FeAl3Si2 (space group I4cm)
functional: DFT-r2SCAN
phonon-limited resistivity at 300 K along the best direction in r2SCAN: 50.36 μΩ cm
ratio of the highest to the lowest resistivity by direction in r2SCAN: 2.91
phonon-limited resistivity at 77 K by Ziman's formula in r2SCAN: 9.29 μΩ cm
rise of the phonon-limited resistivity with temperature at 300 K in r2SCAN: 0.397 % per K
Drude lifetime of the electrons at 300 K in r2SCAN: 16.0 fs
plasma energy in r2SCAN: 1.85 eV

B₆Co₂₃ (space group Fm3̄m, No. 225)
functional: DFT-r2SCAN
largest atomic moment: 2.23 μB
magnetisation: 1.44 T
size of the spin polarisation at Fermi level: 54 %
lead of parallel spins over the best other order: 23 meV per magnetic atom

Ta6Fe7 (space group R-3m)
functional: DFT-r2SCAN
bulk modulus: 194 GPa

Mn₂Pd₅Zn (space group Pbam, No. 55)
functional: DFT-PBEsol
mean spin polarisation of a current that phonons alone scatter: 59 %
largest spin polarisation along any direction of a current that phonons alone scatter: 67 %
size of the mean spin polarisation of a current that phonons alone scatter: 59 %
phonon-limited resistivity at 300 K along the best direction: 4.32 μΩ cm

MnWO4 (space group P2/c)
functional: r2SCAN+U, with HSE06's ε∞
static permittivity: 15.1
observed: static permittivity 16.5 (298 K, component 33, at 5 to 500 kHz)

chalcopyrite BCuSe₂
functional: DFT-r2SCAN
density: 5.71 g/cm³
energy above competing phases: 42 meV/atom
cohesive energy: 3.97 eV/atom

BeZnSi2As4 (space group I-4)
functional: DFT-r2SCAN
computed least direct gap: 1.44 eV

ordered Mg₀.₈₇₅Cd₀.₀₆₂₅Zn₀.₀₆₂₅O (space group P4/mmm, No. 123)
functional: DFT-r2SCAN
lattice thermal conductivity in its best direction at 300 K by the Boltzmann equation in r2SCAN: 15.98 W/(m K)

PdTe₅ (011) surface (space group P2/m, No. 10)
functional: r2SCAN+rVV10
work function: 4.80 eV

Cl₂GeY₂ (space group R3̄m, No. 166)
functional: r2SCAN with spin-orbit coupling
inversion energy by r2SCAN (negative if inverted): 0.79 eV

chalcopyrite As₂MgSn
functional: HSE06+D3
computed band gap: 1.47 eV

CuPt-ordered Ga₀.₅Al₀.₅As
functional: r2SCANh
computed band gap: 1.86 eV